Computed values

[r²SCAN+rVV10] ordered In0.25Ga0.75Se in P3m1, trigonal: lowest Γ-point phonon frequency excluding acoustic modes (imaginary reported as negative) = 19.07 cm⁻¹